Crystal	Case	Method	Isotropic ¹³C hyperfine coupling a [MHz]	Axial ¹³C hyperfine coupling b (A∥ = a + 2b) [MHz]	Net spin on the atom (in its Voronoi cell) [electrons]
4H-silicon carbide	magnesium substitutional on silicon neighboring a phosphorus substitutional on carbon, 4H polytype, charge 0, spin 1/2, on the quasi-cubic site of C and the quasi-cubic site of Si, about Cs symmetry, nucleus: C with 3 Si at 1.81 to 1.82 Å and 1 Mg at 2.03 Å, 3.56 Å from the atom with the most spin, mean of 2 alike	PBEsol on HSE06 geometries	3.42	5.49	0.056
diamond (carbon)	beryllium on a lattice site neighboring nitrogen on a lattice site, charge 0, spin 1/2, about Cs symmetry, nucleus: C with 4 C at 1.49 to 1.55 Å, 1.49 Å from the atom with the most spin	DD-PBE0 on HSE06 geometries	-10.7	1.86	0.004